Within diffusion Monte Carlo on cohesion (with LDA's fixed nodes, against r²SCAN), NaScSi2O6 (C2/c) is found to have a DMC correction to the cohesive energy of 0.02 eV atom⁻¹. Na5 P3 Si1 (P2_1/c) was studied in diffusion Monte Carlo on cohesion (with LDA's fixed nodes, against r²SCAN), where its DMC correction to the cohesive energy equals -0.02 eV atom⁻¹. Within diffusion Monte Carlo on cohesion (with LDA's fixed nodes, against r²SCAN), Li2BeSiO4 (Pc) is found to have a DMC correction to the cohesive energy of -0.01 eV atom⁻¹. Within diffusion Monte Carlo on cohesion (with LDA's fixed nodes, against r²SCAN), Br4 Mg1 Na2 (Cmmm) is found to have a DMC correction to the cohesive energy of 0.05 eV atom⁻¹. Within diffusion Monte Carlo on cohesion (with LDA's fixed nodes, against r²SCAN), chalcopyrite MgSiP2 is found to have a DMC correction to the cohesive energy of -0.03 eV atom⁻¹. Within diffusion Monte Carlo on cohesion (with LDA's fixed nodes, against r²SCAN), Ba3 O6 Y2 (I4/mmm) is found to have a DMC correction to the cohesive energy of 0.02 eV atom⁻¹. Within diffusion Monte Carlo on cohesion (with LDA's fixed nodes, against r²SCAN), Ba1 Ca1 Mg1 P2 (P3m1) is found to have a DMC correction to the cohesive energy of -0.15 eV atom⁻¹. Al1 P1 S4 (P-42c) was studied in diffusion Monte Carlo on cohesion (with LDA's fixed nodes, against r²SCAN+rVV10), where its DMC correction to the cohesive energy equals -0.12 eV atom⁻¹. Within diffusion Monte Carlo on cohesion (with LDA's fixed nodes, against r²SCAN), K2NaYF6 (Fm-3m) is found to have a DMC correction to the cohesive energy of 0.09 eV atom⁻¹. Within diffusion Monte Carlo on cohesion (with LDA's fixed nodes, against r²SCAN), B1 Mg1 O4 Sc1 (Pmc2_1) is found to have a DMC correction to the cohesive energy of -0.08 eV atom⁻¹. Within diffusion Monte Carlo on cohesion (with LDA's fixed nodes, against r²SCAN), Al1 I1 S1 (P2_1/m) is found to have a DMC correction to the cohesive energy of 0.06 eV atom⁻¹. γ-BaAlF5 was studied in diffusion Monte Carlo on cohesion (with LDA's fixed nodes, against r²SCAN+rVV10), where its DMC correction to the cohesive energy equals -0.04 eV atom⁻¹. hexagonal K3Sb was studied in diffusion Monte Carlo on cohesion (with LDA's fixed nodes, against r²SCAN), where its DMC correction to the cohesive energy equals 0.01 eV atom⁻¹. Mg1 P4 (P2_1/c) was studied in diffusion Monte Carlo on cohesion (with LDA's fixed nodes, against r²SCAN), where its DMC correction to the cohesive energy equals -0.06 eV atom⁻¹. Ba3 O6 P2 (P-1) was studied in diffusion Monte Carlo on cohesion (with LDA's fixed nodes, against r²SCAN), where its DMC correction to the cohesive energy equals -0.07 eV atom⁻¹. Within diffusion Monte Carlo on cohesion (with LDA's fixed nodes, against r²SCAN), BaSi4O9 (P321) is found to have a DMC correction to the cohesive energy of -0.01 eV atom⁻¹. lakargiite (CaZrO3) was studied in diffusion Monte Carlo on cohesion (with LDA's fixed nodes, against r²SCAN), where its DMC correction to the cohesive energy equals -0.08 eV atom⁻¹. Within diffusion Monte Carlo on cohesion (with LDA's fixed nodes, against r²SCAN), I3 Rb1 Sr1 (Cmcm) is found to have a DMC correction to the cohesive energy of 0.11 eV atom⁻¹. monoclinic Li2CO3 was studied in diffusion Monte Carlo on cohesion (with LDA's fixed nodes, against r²SCAN), where its DMC correction to the cohesive energy equals -0.01 eV atom⁻¹. Al1 Ba3 Sb3 (Cmce) was studied in diffusion Monte Carlo on cohesion (with LDA's fixed nodes, against r²SCAN), where its DMC correction to the cohesive energy equals -0.06 eV atom⁻¹. Sr2Ca2As2O (I4/mmm) was studied in diffusion Monte Carlo on cohesion (with LDA's fixed nodes, against r²SCAN+rVV10), where its DMC correction to the cohesive energy equals -0.29 eV atom⁻¹. C1 Ca1 N2 (R-3m) was studied in diffusion Monte Carlo on cohesion (with LDA's fixed nodes, against r²SCAN), where its DMC correction to the cohesive energy equals -0.07 eV atom⁻¹. C6H14N4 (C2/c) was studied in diffusion Monte Carlo on cohesion (with LDA's fixed nodes, against r²SCAN+rVV10), where its DMC correction to the cohesive energy equals -0.03 eV atom⁻¹. Al1 F4 H4 N1 (P4_2/mbc) was studied in diffusion Monte Carlo on cohesion (with LDA's fixed nodes, against r²SCAN+rVV10), where its DMC correction to the cohesive energy equals -0.03 eV atom⁻¹.